the reaction H2O* → OH* + H* on Ru(0001) precovered with 6.9 CH3 per nm², 1.02 nm² cell by RPBE//rev-vdW-DF2 => reverse activation barrier from the separately adsorbed products 0.78 eV, energy of the transition state less that on the clean surface, both relative to the gas 0.08 eV
Ga on As's site near the interface of Al2O3 on In0.5Ga0.5As(110), 9.1 Å into the In0.5Ga0.5As from interface 2, the lower (110) face of In0.5Ga0.5As against Al2O3, at a site bonded to 2 Ga + 2 In by HSE06 (remark: one site in one model; this method missed its lab check) => transition level above valence band of In0.5Ga0.5As (0/-1) 0.44 eV, transition level below conduction band of In0.5Ga0.5As (0/-1) 0.08 eV, transition level above valence band of amorphous Al2O3 (0/-1) 3.81 eV, transition level below conduction band of amorphous Al2O3 (0/-1) 1.63 eV, transition level above valence band of In0.5Ga0.5As (-1/-2) 0.52 eV, transition level below conduction band of In0.5Ga0.5As (-1/-2) 0.00 eV
hydroxylated α-phase Al2O3(0001) at 5.1 terminal plus 5.1 bridging OH per nm², reaction O-H* + InMe3 → O-InMe2* + CH4 (first ligand exchange), simulation box cross-sectional area: 1.37 nm2 by rev-vdW-DF2//r2SCAN+rVV10 (remark: not checked against measurements; includes a rearrangement after desorption) => desorption energy of the gaseous product -0.42 eV
amorphous Si2N2O with 1.7 NH2, 3.4 OH and 3.4 NH per nm², etch step (*O)Si(OH)3 + H2O(g) + H2O(g) → *OH + H2O(g) + Si(OH)4(g) (H2O breaking the last Si-O back bond, with a second H2O as the proton's relay; once the site has reacted with 2 H2O), at the Si that starts bonded to O at 1.62, O at 1.63, O at 1.63 and O at 1.68 Å, whose 1.68 Å bond breaks, 1.18 nm² cell by HSE06-D3(BJ)//r2SCAN+rVV10 (remark: not checked against measurements; one patch of a glass that a learned potential made; one site of one small amorphous model; the surface is metastable, as it has a lower form) => co-adsorption energy of both molecules before reaction (negative if bound) -1.43 eV
YAG (Y3Al5O12) (space group Ia-3d), interstitial Fe by DD-RSH-CAM (remark: this charge state isn't settled) => distance from the Fe atom to its nearest neighbour, O (charge +6) 1.85 Å
hexagonal lanthanum oxide, pair made of strontium at the lanthanum position and an oxygen-site vacancy, charge 0, spin 1/2, on the O site with 6 La at a mean 2.73 Å, about Cs symmetry, nucleus: Sr with 6 O at 2.38 to 2.87 Å, part of the defect, 5.65 Å from the atom with the most spin by PBEsol on HSE06 geometries => quadrupole coupling eQVzz/h of ⁸⁷Sr 49.6 MHz, net spin on the atom (in its Voronoi cell) 0.107 electrons
nickel disilicide (NiSi2) (space group #225), gallium at the nickel position, rich limits from the elemental reference phases or the onset of spontaneous vacancy formation, neglecting secondary compound phases by RPBE on r2SCAN geometries (remark: not checked against measurements) => solution energy (Ni-rich, Ga from bulk Ga) 3.16 eV, solution energy (Si-rich, Ga from bulk Ga) 2.22 eV
perovskite CaTiO3 with 1 In for Ti and 1 interstitial H in 8 formula units, lowest arrangement found, stress-free, space group P1, pseudocubic axes a ≤ b ≤ c by PBEsol (remark: the same calculation in PBEsol on the r2SCAN+rVV10 structure missed its lab check) => optical permittivity along a 5.61, optical permittivity along b 5.50, optical permittivity along c 5.46
otherwise H-covered Si(001)-2×1, band of the symmetric Si-H stretch of SiH3 bonded to Ge (one mode per cell) at the reacting site after the step SiH4(g) → SiH3* + H* (at the two atoms of one dimer (bare Si and bare Ge)), 2.4 nm² cell by r2SCAN+rVV10 (remark: not checked against measurements; the product may have lower forms) => infrared intensity (per cell, field normal to the surface) 23 km/mol
platinum dialuminide (PtAl2) (space group #225), fluorite-type structure, uniaxial strain normal to (100), lateral lattice fixed by PBEsol (remark: not checked against measurements; in r2SCAN an instability sets in before the peak) => ideal strength in uniaxial strain (first peak of the true stress) 31.4 GPa, engineering tensile strain at the peak stress 45 %
post-reaction complex of the ligand exchange MoF5 + TiCl4 → MoClF4 + TiCl3F in the gas phase, 2S+1 = 2 by ωB97M-V//ωB97X-D3(BJ) (remark: not checked against measurements) => enthalpy at 298 K relative to the separated reactants -58.6 kJ/mol
niobium nitride (NbN) (space group #187), Cl bound to the Nb vacancy, Cl adjacent to 6 N and 8 Nb, including the cost of creating the Nb vacancy, relative to gas-phase Cl2 and pure niobium by PBEsol on rescaled r2SCAN geometries (remark: not checked against measurements) => solution energy (without zero-point energy) 6.43 eV, solution energy (with zero-point energy from r2SCAN) 6.46 eV
HCl* decomposition into Cl* and H* on the Si-terminated (110) surface of Mo3Si precovered with 11.8 O atoms per nm², slab area 1.35 × 10⁻¹⁴ cm² per cell by optB88-vdW//rev-vdW-DF2 (remark: the same calculation in rev-vdW-DF2 missed its lab check on clean surfaces' barriers; the layer has a lower arrangement that the search missed; the surface itself rearranges; the clean surface's value is doubtful) => energy of the transition state less that on the clean surface, both relative to the gas 0.62 eV
Si2H6* → SiH3SiH2* + H* step on Si-terminated CoSi2(111) at a 1,4-diisopropyl-1,4-diazabutadiene (iPr-dad) precoverage of 0.7 nm⁻², 1.49 nm² cell, iPr-dad: 1,4-diisopropyl-1,4-diazabutadiene by rev-vdW-DF2 (remark: not checked against measurements) => reaction energy (each species adsorbed separately) -1.06 eV
bare monoclinic WO3(001), recoil ejection of O from the surface, kick along the outward normal to the O atom, which has 1 O-W bond to the surface and is outermost, 1.08 nm² cell at 0 K, one trajectory after a recoil of 8.301 eV by r2SCAN molecular dynamics => rise of the O (at 5.83 fs) 0.53 Å, rise of the O (at 14.12 fs) 1.05 Å, rise of the O (at 26.5 fs) 1.56 Å, rise of the O (at 43.75 fs) 2.06 Å
V2AlC (space group P63/mmc), Sn migration by the vacancy mechanism, on Al's site, paired with a vacancy of Al by r2SCAN (remark: this method missed its lab check) => activation energy of diffusion at a fixed vacancy concentration 0.46 eV
InGaZnO4 (R3m) containing 1.4×10²¹ cm⁻³ of P_Zn defects (11.1% of Zn sites), periodically doped crystal, Ga and Zn segregated by layer, neutral dopants in a Cs configuration, cell held at the pristine r2SCAN size and shape, no spin-orbit interaction by LAK on r2SCAN geometries (remark: not checked against measurements; the host is distorted throughout the cell; another form is close in energy, and other methods may prefer it) => band velocity relative to the undoped band's (corrected for the array's band folding, at the Fermi surface) 0.90, spectral weight kept by the unfolded band (at the Fermi surface) 87 %, share of the band on P (at the Fermi surface) 1.7 %, share of the band on the replaced atom before doping (at the Fermi surface) 0.9 %
Al3O3N with an amorphous structure, reaction Al-O + NH3 → Al-NH2 + H-O of one molecule with one Al-O bond, minimum over the sampled bonds of this type by rev-vdW-DF2 on r2SCAN+rVV10 geometries (remark: barely checked against measurements; a learned potential made the glass; probably about 0.2 eV too low, to judge by coupled cluster on molecules; the search is unsure in glasses with a metal; the attacked bond doesn't fully break; a higher saddle may lie on the way) => transition-state energy (relative to the free gas and the empty glass) 1.30 eV
β-phase Si3N4(0001) with mixed surface termination, 6.0 NH2 plus 6.0 NH per nm², etch step (*N)2(*NH)SiF + HF(g) + NH3(g) → (*N)(*NH)SiF2 + *NH + NH3(g) (HF breaking the Si-N back bond (to *N), with NH3 as the proton's relay), periodic surface cell, 1.50 nm² in area by RPBE//r2SCAN+rVV10 (remark: r2SCAN+rVV10 missed its lab check on barriers; a better way to the gas may need less; a higher saddle may lie on the way; the saddle covers only a later part of the step) => overall barrier (largest rise from any state to a later one, desorption included) 1.39 eV
(Sr, Ta) co-doped monoclinic ZrO2 (P21/c) with 6.25% Sr and 12.5% Ta on the cation sites, zero stress, one Zr26Ta4Sr2O64 special quasirandom structure (SQS) by PBEsol => mean static permittivity (at fixed strain) 21.9, lowest principal static permittivity (at fixed strain) 17.5, middle principal static permittivity (at fixed strain) 23.1, highest principal static permittivity (at fixed strain) 25.1
Ge(100)-(2×1) with coadsorbed SH and H (one pair per dimer, all SH along one edge of the dimer row), band of the rock of CH3 bonded to Si (the highest in wavenumber of 3 such; 3 modes per cell) at the reacting site after the step S-H* + SiMe3(NMe2) → S-SiMe3* + HNMe2, computational cell 1.3 nm² in area by r2SCAN+rVV10 (remark: the product may have lower forms) => harmonic wavenumber (intensity-weighted mean) 852 cm-1, harmonic wavenumber with D in place of H 719 cm-1
alpha-quartz silica (space group #154), pair made of boron at the silicon position and a copper interstitial, in the q = 0 charge state by r2SCAN => Bader charge of O (mean over 2 atoms 1.2 Å from the defect's centre) -1.58 e, Bader charge of O (one atom 2.3 Å from the defect's centre) -1.62 e, Bader charge of O (one atom 2.5 Å from the defect's centre) -1.62 e, Bader charge of Si (one atom 2.7 Å from the defect's centre) 3.25 e, Bader charge of Si (one atom 2.8 Å from the defect's centre) 3.25 e, Bader charge of O (one atom 3.1 Å from the defect's centre) -1.64 e
amorphous In-Ga mixed oxide with a molar In-to-Ga ratio of 1:1, Ga atom (bonded to 5 O; 2.59 Å from the defect) at interstitial H (charge -1; as a hydroxyl; nearest metals Ga at 2.4 Å, Ga at 2.6 Å, Ga at 2.6 Å, In at 2.7 Å and In at 3.4 Å) by r2SCAN (remark: such values missed their lab check; a learned potential made the glass; metals trap two of the electrons, and in HSE06 such forms are almost never as stable as charge +1) => quadrupole coupling C_Q of ⁷¹Ga 14.4 MHz, field-gradient asymmetry η 0.64
CF4 adsorbed on bare In0.5Ga0.5As(110), coverage 0.69 per nm², intact by RPBE-D3//r2SCAN+rVV10 (remark: the same calculation in r2SCAN+rVV10 missed its lab check; the alloy is an ordered stand-in) => adsorption energy (negative if bound) -0.10 eV
product complex of the gas-phase silylation Sc(Me-amd)Cp2 + Si2H6 → Sc(SiH3)Cp2 + SiH3N(C(CH3)(NCH3))(CH3), singlet; Me-amd: N,N'-dimethylacetamidinate by ωB97X-D3(BJ) => entropy at 298 K and 1 bar relative to the separated reactants -203.5 J/(mol K), total Hirshfeld charge on the first reactant's atoms 0.20 e
amorphous In-Ga mixed oxide with a molar In-to-Ga ratio of 1:2, In atom (with a share of the trapped electrons; neighbours O at 2.10, 2.10 and 2.19 Å; nearest metal Ga at 2.67 Å; 1.67 Å from the defect) at an O vacancy (charge 0; the missing O was bonded to 1 In and 2 Ga; nearest metals In at 1.7 Å, Ga at 1.8 Å, Ga at 2.8 Å, Ga at 3.1 Å and In at 3.3 Å) by HSE06 on r2SCAN geometries (remark: such values missed their lab check, which had only other elements; a learned potential made the glass; includes a lasting rearrangement of the glass) => quadrupole coupling C_Q of ¹¹⁵In -357 MHz, field-gradient asymmetry η 0.85
pristine Ta(110), C atom (bonded to 3 H and C) of intact adsorbed acetic acid, surface coverage 0.81 nm⁻² by r2SCAN on r2SCAN+rVV10 geometries (remark: at best metastable, as a reacted form is lower) => Bader charge of C (ground state) 0.01 e, Bader charge of C (with the core hole, counting its charge) -1.14 e, adsorbate's gain of Bader electrons with the core hole (which overstates the charge transfer) 0.47
bilayer of SnSSe (Se-Sn-S from the bottom) on SnSSe (S-Sn-Se from the bottom) midway between AbC AcB and AbC BaC stacking, site letters run upward through the stack, cations lowercase and anions uppercase by optB86b-vdW (remark: not checked against measurements; sensitive to the choice of valence shells) => energy relative to AbC AcB stacking 21.02 meV per unit cell, interlayer spacing between the facing atomic planes 3.158 Å
a-In–Ga–Zn–O with cation ratio In:Ga:Zn = 1:3:6, O atom (bonded to 1 Ga and 2 Zn; 3.99 Å from the defect) at interstitial H (charge +1; as a hydroxyl; nearest metals Zn at 2.4 Å, Zn at 2.4 Å, Zn at 2.6 Å, Ga at 2.8 Å and Zn at 2.8 Å) by r2SCAN (remark: not checked against measurements; a learned potential made the glass; includes a lasting rearrangement of the glass; without the cell's charged background, about 0.2 eV higher per unit of positive charge; with the core hole its sign may differ) => initial-state O 1s binding-energy shift (relative to its element's mean in the defect-free film) -0.15 eV, initial-state O 1s binding-energy shift (relative to the same atom without the defect) 0.11 eV
migration of the O atom deeper into Ti at its (0001) surface, O coverage 1.9 atoms/nm², from the most stable surface site to the most stable subsurface site up to 2.15 Å deep by RPBE on rescaled rev-vdW-DF2 geometries (remark: the same calculation in rev-vdW-DF2 missed its lab check; magnetic, but relaxed without spin) => overall barrier (without zero-point energy) 1.85 eV
gas-phase reaction TaCl5(PH3) → TaCl5 + PH3 by a collision-limit estimate on PBE0-D3(BJ) (remark: not checked against measurements) => log10 of an upper bound on the high-pressure rate constant in s⁻¹ (200 °C) 9.7, log10 of an upper bound on the high-pressure rate constant in s⁻¹ (300 °C) 10.9, log10 of an upper bound on the high-pressure rate constant in s⁻¹ (400 °C) 11.8
4H-silicon carbide, pair made of oxygen at the carbon position and sulfur at the carbon position, 4H polytype, charge 0, on the C site with 4 Si at 1.89 Å and the C site with 4 Si at 1.88 to 1.90 Å, atom: O with 2 Si at 1.62 to 1.67 Å, part of the defect by PBEsol ΔSCF on r2SCAN geometries (remark: such values missed their lab check) => core-level O 1s binding-energy shift (relative to O on C's site at charge +2) -3.16 eV